Calculated properties

* Br₂ adsorbed on a bare TiSi₂ (C54) (001) slab, coverage 0.64 per nm², reacted: split into 2 × Br (on Ti), 1 Br-Br bond opened: rev-vdW-DF2 (remark: the thin slab distorts; the surface is metastable, as it has a lower form) shortest bond from adsorbate Br to surface Ti 2.42 angstrom
* atomic bromine adsorbed on TiN(100) exposing both N and Ti atoms: rev-vdW-DF2 shortest Br–Ti bond length between adsorbate and surface 2.54 angstrom